Calculated properties

amorphous Ga-Zn oxide (Ga:Zn = 1:5), O atom (neighbours Zn at 1.83 Å (which has 3 O), Zn at 1.90 Å (4 O), Zn at 1.94 Å (4 O); 2.76 Å from the defect) at an O vacancy holding one H (charge +1; as H on metal; the missing O was bonded to 1 Ga and 2 Zn; nearest metals Ga at 1.9 Å, Zn at 2.0 Å, Zn at 2.6 Å, Zn at 2.8 Å and Zn at 2.9 Å); r2SCAN (remark: not checked against measurements; a learned potential made the glass; includes a lasting rearrangement of the glass; without the cell's charged background, about 0.2 eV higher per unit of positive charge; with the core hole its sign may differ); initial-state O 1s binding-energy shift (relative to its element's mean in the defect-free film): -0.43 eV; initial-state O 1s binding-energy shift (relative to the same atom without the defect): 0.51 eV
amorphous In-Ga-Zn oxide (In:Ga:Zn = 1:2:1), O atom (bonded to 2 In, 1 Ga and 1 Zn; 3.10 Å from the defect) at an O vacancy holding two H (charge 0; as two H on metals; the missing O was bonded to 3 In; nearest metals In at 2.1 Å, In at 2.1 Å, In at 2.1 Å, Ga at 3.2 Å and Zn at 3.7 Å); r2SCAN (remark: not checked against measurements; a learned potential made the glass; with the core hole its sign may differ); initial-state O 1s binding-energy shift (relative to its element's mean in the defect-free film): 0.02 eV; initial-state O 1s binding-energy shift (relative to the same atom without the defect): -0.07 eV
low-density amorphous structure of InGaZnO4 at 4.75 grams per cubic centimetre, O atom (neighbours Ga at 1.80 Å (which has 3 O), Ga at 1.86 Å (4 O), Zn at 2.01 Å (4 O); 2.18 Å from the defect) at an O vacancy (charge +2; the missing O was bonded to 1 In, 1 Ga and 1 Zn; nearest metals Zn at 1.9 Å, In at 2.2 Å, Ga at 2.5 Å, Ga at 3.2 Å and Ga at 3.3 Å); r2SCAN (remark: not checked against measurements; a learned potential made the glass; without the cell's charged background, about 0.2 eV higher per unit of positive charge; with the core hole its sign may differ); initial-state O 1s binding-energy shift (relative to its element's mean in the defect-free film): 0.87 eV; initial-state O 1s binding-energy shift (relative to the same atom without the defect): 1.22 eV
amorphous indium gallium zinc oxide with an atomic ratio of In:Ga:Zn = 1:1:2, O atom (bonded to 2 In and 2 Zn; 3.64 Å from the defect) at an O vacancy (charge 0; the missing O was bonded to 1 In and 3 Zn; nearest metals In at 1.6 Å, Zn at 1.8 Å, Zn at 2.3 Å, Zn at 2.4 Å and Ga at 3.6 Å); r2SCAN (remark: not checked against measurements; a learned potential made the glass; with the core hole its sign may differ); initial-state O 1s binding-energy shift (relative to its element's mean in the defect-free film): 0.58 eV; initial-state O 1s binding-energy shift (relative to the same atom without the defect): 0.07 eV
amorphous Ga-Zn oxide (Ga:Zn = 5:1), O atom (bonded to 3 Ga; 3.44 Å from the defect) at interstitial H (charge -1; as a hydroxyl; nearest metals Ga at 2.4 Å, Ga at 2.6 Å, Ga at 2.6 Å, Ga at 2.8 Å and Zn at 2.8 Å); r2SCAN (remark: not checked against measurements; a learned potential made the glass; it may ionize in a larger cell; metals trap two of the electrons, and in HSE06 such forms are almost never as stable as charge +1; includes a lasting rearrangement of the glass; without the cell's charged background, about 0.2 eV higher per unit of positive charge; with the core hole its sign may differ); initial-state O 1s binding-energy shift (relative to its element's mean in the defect-free film): -0.19 eV; initial-state O 1s binding-energy shift (relative to the same atom without the defect): 0.08 eV
amorphous indium gallium zinc oxide with an atomic ratio of In:Ga:Zn = 4:1:1, O atom (bonded to 1 In, 2 Ga and 1 Zn; 2.83 Å from the defect) at an O vacancy (charge 0; the missing O was bonded to 1 In, 1 Ga and 2 Zn; nearest metals Ga at 1.6 Å, In at 1.7 Å, Zn at 2.4 Å, Zn at 2.5 Å and Zn at 3.5 Å); r2SCAN (remark: not checked against measurements; a learned potential made the glass; with the core hole its sign may differ); initial-state O 1s binding-energy shift (relative to its element's mean in the defect-free film): 0.41 eV; initial-state O 1s binding-energy shift (relative to the same atom without the defect): 0.03 eV
amorphous In-Zn oxide (In:Zn = 1:1), O atom (bonded to 3 In and 1 Zn; 3.49 Å from the defect) at an O vacancy holding one H (charge -1; as H on metal; the missing O was bonded to 3 In and 1 Zn; nearest metals In at 1.7 Å, In at 2.3 Å, In at 2.5 Å, In at 2.5 Å and Zn at 3.5 Å); r2SCAN (remark: not checked against measurements; a learned potential made the glass; it may ionize in a larger cell; metals trap two of the electrons, and in HSE06 such forms are almost never as stable as charge +1; without the cell's charged background, about 0.2 eV higher per unit of positive charge; with the core hole its sign may differ); initial-state O 1s binding-energy shift (relative to its element's mean in the defect-free film): -0.11 eV; initial-state O 1s binding-energy shift (relative to the same atom without the defect): -0.18 eV
amorphous indium gallium zinc oxide with an atomic ratio of In:Ga:Zn = 2:1:1, O atom (bonded to 3 In and 1 Zn; 3.09 Å from the defect) at interstitial H (charge +1; as a hydroxyl; nearest metals Ga at 2.3 Å, Zn at 2.5 Å, In at 2.7 Å, Ga at 2.7 Å and Zn at 2.8 Å); r2SCAN (remark: not checked against measurements; a learned potential made the glass; without the cell's charged background, about 0.2 eV higher per unit of positive charge; with the core hole its sign may differ); initial-state O 1s binding-energy shift (relative to its element's mean in the defect-free film): 0.21 eV; initial-state O 1s binding-energy shift (relative to the same atom without the defect): 0.15 eV
amorphous indium gallium zinc oxide with an atomic ratio of In:Ga:Zn = 1:3:2, O atom (of a hydroxyl; neighbours Zn at 2.08 Å (which has 5 O), In at 2.27 Å (6 O), In at 2.32 Å (6 O); H at 0.971 Å; 0.97 Å from the defect) at interstitial H (charge +1; as a hydroxyl; nearest metals Zn at 2.4 Å, In at 2.5 Å, In at 2.8 Å, Ga at 2.9 Å and Zn at 2.9 Å); r2SCAN (remark: not checked against measurements; a learned potential made the glass; without the cell's charged background, about 0.2 eV higher per unit of positive charge; with the core hole its sign may differ); initial-state O 1s binding-energy shift (relative to its element's mean in the defect-free film): 1.02 eV; initial-state O 1s binding-energy shift (relative to the same atom without the defect): 1.68 eV
In2O3 with an amorphous structure, O atom (bonded to 4 In; 3.57 Å from the defect) at an O vacancy (charge +2; the missing O was bonded to 4 In; nearest metals In at 1.9 Å, In at 2.3 Å, In at 2.6 Å, In at 2.8 Å and In at 3.0 Å); r2SCAN (remark: not checked against measurements; a learned potential made the glass; without the cell's charged background, about 0.2 eV higher per unit of positive charge; with the core hole its sign may differ); initial-state O 1s binding-energy shift (relative to its element's mean in the defect-free film): 0.02 eV; initial-state O 1s binding-energy shift (relative to the same atom without the defect): 0.08 eV
amorphous In-Ga-Zn oxide (In:Ga:Zn = 2:2:1), O atom (bonded to 1 In and 2 Ga; 3.37 Å from the defect) at interstitial H (charge +1; as a hydroxyl; nearest metals Zn at 2.4 Å, In at 2.6 Å, In at 2.7 Å, Zn at 2.8 Å and Ga at 2.9 Å); r2SCAN (remark: not checked against measurements; a learned potential made the glass; without the cell's charged background, about 0.2 eV higher per unit of positive charge; with the core hole its sign may differ); initial-state O 1s binding-energy shift (relative to its element's mean in the defect-free film): 0.13 eV; initial-state O 1s binding-energy shift (relative to the same atom without the defect): -0.23 eV
amorphous ternary oxide containing indium and zinc in a mole ratio of 1 to 5, O atom (bonded to 1 In and 3 Zn; 2.95 Å from the defect) at an O vacancy holding two H (charge +2; as one H on metal and a hydroxyl; the missing O was bonded to 1 In and 3 Zn; nearest metals Zn at 1.9 Å, Zn at 2.2 Å, In at 2.3 Å, Zn at 2.8 Å and Zn at 3.1 Å); r2SCAN (remark: not checked against measurements; a learned potential made the glass; without the cell's charged background, about 0.2 eV higher per unit of positive charge; with the core hole its sign may differ); initial-state O 1s binding-energy shift (relative to its element's mean in the defect-free film): 0.54 eV; initial-state O 1s binding-energy shift (relative to the same atom without the defect): 0.04 eV
amorphous In-Ga-Zn oxide (In:Ga:Zn = 5:1:3), O atom (bonded to 1 In and 3 Zn; 3.59 Å from the defect) at an O vacancy holding one H (charge +1; as H on metal; the missing O was bonded to 3 In and 1 Zn; nearest metals Zn at 1.6 Å, In at 2.1 Å, In at 2.6 Å, Zn at 3.0 Å and In at 3.0 Å); r2SCAN (remark: not checked against measurements; a learned potential made the glass; without the cell's charged background, about 0.2 eV higher per unit of positive charge; with the core hole its sign may differ); initial-state O 1s binding-energy shift (relative to its element's mean in the defect-free film): -0.12 eV; initial-state O 1s binding-energy shift (relative to the same atom without the defect): -0.35 eV
amorphous indium gallium zinc oxide with an atomic ratio of In:Ga:Zn = 1:4:1, O atom (neighbours Ga at 1.86 Å (which has 4 O), Ga at 1.87 Å (4 O), Zn at 2.32 Å (5 O), In at 2.42 Å (4 O); 3.23 Å from the defect) at an O vacancy (charge 0; the missing O was bonded to 1 In and 1 Ga; nearest metals Ga at 1.6 Å, In at 1.7 Å, Ga at 2.8 Å, Zn at 3.0 Å and Ga at 3.7 Å); r2SCAN (remark: not checked against measurements; a learned potential made the glass; with the core hole its sign may differ); initial-state O 1s binding-energy shift (relative to its element's mean in the defect-free film): -0.07 eV; initial-state O 1s binding-energy shift (relative to the same atom without the defect): -0.35 eV
amorphous In-Ga-Zn oxide (In:Ga:Zn = 10:1:1), O atom (bonded to 2 In and 2 Zn; 3.34 Å from the defect) at interstitial H (charge -1; as a hydroxyl; nearest metals Zn at 2.5 Å, In at 2.6 Å, In at 2.7 Å, In at 3.4 Å and In at 3.6 Å); r2SCAN (remark: not checked against measurements; a learned potential made the glass; it may ionize in a larger cell; metals trap two of the electrons, and in HSE06 such forms are almost never as stable as charge +1; includes a lasting rearrangement of the glass; without the cell's charged background, about 0.2 eV higher per unit of positive charge; with the core hole its sign may differ); initial-state O 1s binding-energy shift (relative to its element's mean in the defect-free film): -0.25 eV; initial-state O 1s binding-energy shift (relative to the same atom without the defect): -0.01 eV
Ga2O3 with an amorphous structure, O atom (bonded to 3 Ga; 2.55 Å from the defect) at an O vacancy (charge +2; the missing O was bonded to 4 Ga; nearest metals Ga at 1.9 Å, Ga at 2.1 Å, Ga at 2.4 Å, Ga at 2.6 Å and Ga at 3.1 Å); r2SCAN (remark: not checked against measurements; a learned potential made the glass; without the cell's charged background, about 0.2 eV higher per unit of positive charge; with the core hole its sign may differ); initial-state O 1s binding-energy shift (relative to its element's mean in the defect-free film): 0.43 eV; initial-state O 1s binding-energy shift (relative to the same atom without the defect): 0.48 eV
amorphous In-Ga-Zn oxide (In:Ga:Zn = 2:1:3), O atom (bonded to 2 In and 1 Zn; 2.36 Å from the defect) at interstitial H (charge +1; as a hydroxyl; nearest metals In at 2.3 Å, Zn at 2.5 Å, In at 2.6 Å, Zn at 3.0 Å and In at 3.1 Å); r2SCAN (remark: not checked against measurements; a learned potential made the glass; without the cell's charged background, about 0.2 eV higher per unit of positive charge; with the core hole its sign may differ); initial-state O 1s binding-energy shift (relative to its element's mean in the defect-free film): -0.66 eV; initial-state O 1s binding-energy shift (relative to the same atom without the defect): 0.02 eV
amorphous ternary oxide containing indium and zinc in a mole ratio of 1 to 3, O atom (bonded to 1 In and 3 Zn; 2.49 Å from the defect) at an O vacancy (charge +2; the missing O was bonded to 2 In and 2 Zn; nearest metals In at 1.6 Å, Zn at 2.8 Å, In at 2.8 Å, Zn at 3.2 Å and Zn at 3.2 Å); r2SCAN (remark: not checked against measurements; a learned potential made the glass; includes a lasting rearrangement of the glass; without the cell's charged background, about 0.2 eV higher per unit of positive charge; with the core hole its sign may differ); initial-state O 1s binding-energy shift (relative to its element's mean in the defect-free film): 0.39 eV; initial-state O 1s binding-energy shift (relative to the same atom without the defect): 0.21 eV
amorphous indium gallium zinc oxide with an atomic ratio of In:Ga:Zn = 5:1:6, O atom (bonded to 2 In and 1 Zn; 3.10 Å from the defect) at an O vacancy holding one H (charge -1; as H on metal; the missing O was bonded to 3 In; nearest metals In at 1.9 Å, In at 2.2 Å, In at 2.4 Å, In at 2.5 Å and Ga at 3.6 Å); r2SCAN (remark: not checked against measurements; a learned potential made the glass; it may ionize in a larger cell; metals trap two of the electrons, and in HSE06 such forms are almost never as stable as charge +1; includes a lasting rearrangement of the glass; without the cell's charged background, about 0.2 eV higher per unit of positive charge; with the core hole its sign may differ); initial-state O 1s binding-energy shift (relative to its element's mean in the defect-free film): -0.42 eV; initial-state O 1s binding-energy shift (relative to the same atom without the defect): 0.04 eV
amorphous ternary oxide containing indium and gallium in a mole ratio of 2 to 1, O atom (bonded to 2 In and 2 Ga; 2.58 Å from the defect) at interstitial H (charge -1; as a hydroxyl; nearest metals Ga at 2.4 Å, In at 2.4 Å, Ga at 2.4 Å, In at 2.7 Å and Ga at 2.7 Å); r2SCAN (remark: not checked against measurements; a learned potential made the glass; the structure isn't a minimum in HSE06; metals trap two of the electrons, and in HSE06 such forms are almost never as stable as charge +1; without the cell's charged background, about 0.2 eV higher per unit of positive charge; with the core hole its sign may differ); initial-state O 1s binding-energy shift (relative to its element's mean in the defect-free film): 0.50 eV; initial-state O 1s binding-energy shift (relative to the same atom without the defect): 0.01 eV
amorphous indium gallium zinc oxide with an atomic ratio of In:Ga:Zn = 2:1:2, O atom (bonded to 1 In and 3 Zn; 3.73 Å from the defect) at interstitial H (charge -1; as a hydroxyl; nearest metals Zn at 2.3 Å, Zn at 2.4 Å, In at 2.5 Å, In at 2.7 Å and In at 3.3 Å); r2SCAN (remark: not checked against measurements; a learned potential made the glass; metals trap two of the electrons, and in HSE06 such forms are almost never as stable as charge +1; includes a lasting rearrangement of the glass; without the cell's charged background, about 0.2 eV higher per unit of positive charge; with the core hole its sign may differ); initial-state O 1s binding-energy shift (relative to its element's mean in the defect-free film): 0.40 eV; initial-state O 1s binding-energy shift (relative to the same atom without the defect): -0.03 eV
amorphous ternary oxide containing indium and gallium in a mole ratio of 1 to 5, O atom (bonded to 3 Ga; 3.70 Å from the defect) at an O vacancy holding one H (charge -1; as H on metal; the missing O was bonded to 1 In and 2 Ga; nearest metals Ga at 1.9 Å, In at 2.0 Å, Ga at 2.4 Å, Ga at 3.4 Å and Ga at 3.6 Å); r2SCAN (remark: not checked against measurements; a learned potential made the glass; metals trap two of the electrons, and in HSE06 such forms are almost never as stable as charge +1; without the cell's charged background, about 0.2 eV higher per unit of positive charge; with the core hole its sign may differ); initial-state O 1s binding-energy shift (relative to its element's mean in the defect-free film): 0.75 eV; initial-state O 1s binding-energy shift (relative to the same atom without the defect): 0.09 eV